DFT results

When Sb2Te2S (No. 166) is calculated with r2SCAN+D4, the formation energy per atom is -0.19 eV/atom.

When Cs2LuGaO4 (No. 82) is calculated with r2SCANh, the formation energy per atom is -2.43 eV/atom.